| crystal | space group | case | functional | result |
|---|---|---|---|---|
| ScNaO2 | P6_3/mmc, hexagonal | - | r2SCAN meta-GGA | E_form -2.90 eV atom⁻¹ |
| orthorhombic calcium metaplumbate | - | - | r2SCAN meta-GGA | D_calc 7.17 g/cc; energy above the convex hull of competing phases 17 meV atom⁻¹; atomization energy per atom 4.63 eV atom⁻¹ |
| UXeF9 | P-1, triclinic | - | r2SCAN+D4 | D_calc 5.13 g/cc; energy above the convex hull of competing phases 90 meV atom⁻¹ |
| BaCsAsP6 | P2_1/m, monoclinic | - | DFT (PBEsol) | total magnetic moment per atom 0.00 μB per atom |
| CoSr4O5 | Pmmn, orthorhombic | - | a learned potential, on a structure that the potential relaxed and DFT didn't | volume after relaxation with a machine-learning interatomic potential instead of DFT 15.68 Å^3/atom; MLIP formation energy (MLIP-relaxed structure, no DFT relaxation) -2.682 eV atom⁻¹; MLIP energy above competing phases (MLIP-relaxed structure, no DFT relaxation) 28 meV atom⁻¹ |
| CdNaCsTe2 | I-4m2, tetragonal | - | HSE06 hybrid DFT | calculated energy gap 1.99 eV |
| BiTeCl | P63mc | - | DD-RSH-CAM with spin-orbit coupling | calculated DD-RSH-CAM direct–fundamental gap difference Eg,dir − Eg 0.04 eV |
| FeCsO2 | Cmce, orthorhombic | transition: Néel | r2SCAN linear response | Curie-Weiss temperature from linear response -1351 K; magnon band width W_mag (linear-response method) 151 meV; spin-wave velocity vsw from linear-response theory 58.0 km s⁻¹ |